DFT results

Calculations on a (110)-oriented chalcopyrite SnMgAs2 surface (film 8.7 angstroms in thickness) with HSE yield a computed bandgap energy of 1.48 eV.
With GGA-PBEsol, we obtain for Au substituting for Ni in alpha-NiS (P63/mmc) (16.7% Au) a density of states within about 0.4 eV of the Fermi energy of 0.689 states/eV per atom.
With SevenNet-l3i5 (machine-learned potential), we obtain for CuAgAs2S2 (Pmn21) a formation energy of -0.12 eV per atom.
Calculations on the neutral N vacancy in Zr2CN (P4/nmm) (cell size N_atoms = 32) with DFT-LDA yield a density of states within about 0.4 eV of the Fermi energy of 0.232 states/eV per atom.